Calculations on ErRuSi (space group Pnma) with DFT (PBE) yield a modulus of elasticity in shear of 55.5 GPa and a Young's modulus of 147 GPa.

Calculations on CuSiO₃ (space group Pmma) with r2SCAN meta-GGA yield a modulus of elasticity in shear of 28 GPa and a Young's modulus of 69 GPa.

With DFT (PBE), we obtain for monoclinic Cu₂SiS₃ a modulus of elasticity in shear of 36 GPa and a Young's modulus of 95 GPa.

Calculations on Pt₅ZnP (space group P4/mmm) with r2SCAN meta-GGA yield a modulus of elasticity in shear of 80 GPa and a Young's modulus of 215 GPa.

With r2SCAN meta-GGA, we obtain for Cu₂S (space group P4₃2₁2) a modulus of elasticity in shear of 32 GPa and a Young's modulus of 88 GPa.

Calculations on MoMnB₂ (space group I4₁md) with r2SCAN meta-GGA yield a modulus of elasticity in shear of 181 GPa and a Young's modulus of 437 GPa.

Calculations on Y₂Pd₃ZnSi₂ (space group P2₁) with r2SCAN meta-GGA yield a modulus of elasticity in shear of 38 GPa and a Young's modulus of 104 GPa.

With r²SCAN+rVV10, we obtain for BaAg₄TeSe₂ (space group P4/mmm) a modulus of elasticity in shear of 18 GPa and a Young's modulus of 49 GPa.

Measurements on ScRu (Pm-3m) find a Young's modulus of 155 GPa (B2). With DFT (PBE), we obtain for B2 ScRu a modulus of elasticity in shear of 53 GPa and a Young's modulus of 142 GPa.

With r²SCAN+rVV10, we obtain for K₃P (space group P6₃/mmc) a modulus of elasticity in shear of 8 GPa and a Young's modulus of 21 GPa.

Calculations on Mg₂HgAs₂ (space group P3m1) with r²SCAN+rVV10 yield a modulus of elasticity in shear of 23 GPa and a Young's modulus of 61 GPa.

Calculations on LiNpO₃ (space group Cmcm) with r2SCAN meta-GGA yield a modulus of elasticity in shear of 67 GPa and a Young's modulus of 174 GPa.

With r2SCAN meta-GGA, we obtain for Li7Sn2 (space group Cmmm) a modulus of elasticity in shear of 26 GPa and a Young's modulus of 61 GPa.

Calculations on Na₂CrO₄ (space group Cmcm) with r2SCAN meta-GGA yield a modulus of elasticity in shear of 22.2 GPa and a Young's modulus of 57 GPa.

With r2SCAN meta-GGA, we obtain for Sr₂LaTaO₆ (space group P2₁/c) a modulus of elasticity in shear of 59 GPa and a Young's modulus of 155 GPa.

With r2SCAN meta-GGA, we obtain for Lu3SnB (space group Pm-3m) a modulus of elasticity in shear of 66 GPa and a Young's modulus of 154 GPa.